formula, space group, method, remark, result
TlAuS2, Cmcm, TASK, -, harmonic mean of the directional hole effective masses 1.271 m0
Hf3TiC2S2, P-6m2, DFT-LDA, doubtful: it includes the strain energy of another functional's geometry, total-energy difference E − E(ordered P3m1) 1.802 meV per atom